Simulation summary

| crystal | case | theory | remark | highest hydrogen mode frequency, harmonic [cm-1] | Bader atomic charge of H [e] |
|---|---|---|---|---|---|
| H-occupied O vacancy in amorphous Ga-Sn oxide with Ga:Sn = 1:1 | charge: -1, H–Sn bonds: 1.79 Å and 1.94 Å, nearest O to H: 2.71 Å | r2SCAN | a learned potential made the glass; this method's wavenumbers just missed their lab check | 1759 | -0.43 |